{"formula": "low-density a-InGaZnO₄ (ρ = 5.53 g/cm³)", "case": "Zn atom (neighbours O at 1.90, 2.00, 2.02 and 2.11 Å; H at 1.78 Å; nearest metal Ga at 2.83 Å; 1.78 Å from the defect) at interstitial H (charge 0; as H on metal; nearest metals Zn at 1.8 Å, Zn at 1.8 Å, Zn at 2.5 Å, Zn at 2.6 Å and Ga at 2.8 Å)", "xc": "r2SCAN", "remark": "a learned potential made the glass; the structure isn't a minimum in HSE06; this form is never the stable one in HSE06", "s-channel spin population in the atom's projector augmented-wave sphere [electrons]": -0.012, "on-site p spin magnetisation within the PAW radius [electrons]": -0.005, "l = 2 spin population in the atom's PAW augmentation sphere [electrons]": 0.082}